Computed values

Formula & System & Functional & Remark & Atomic spin population (Voronoi partitioning) [electrons] & Site-projected net spin of s character (PAW sphere) [electrons] & p-projected spin magnetization within the atom's PAW sphere [electrons] & d-orbital spin population in the atom's PAW sphere [electrons] \\
\hline
4H-CSi & complex of Al replacing Si and Be replacing Si, 4H polytype, charge -1, spin 1, on the hexagonal site of Si and the hexagonal site of Si, about C1 symmetry, nucleus: Si with 4 C at 1.86 to 1.90 Å, 1.86 Å from the atom with the most spin & HSE06 & the ground state is unsure & 0.006 & -0.003 & -0.005 & 0.010 \\